Calculated properties

According to r2SCAN+rVV10, As in an interstitial position in ZnMgSe2 (P-4m2, no. 115) (ordered alloy) has a nearest-neighbour As–Zn distance, charge state +1 of 2.33 Å, a nearest-neighbour As–Zn distance, charge state 0 of 2.35 Å and a nearest-neighbour As–Zn distance, charge state -1 of 2.31 Å.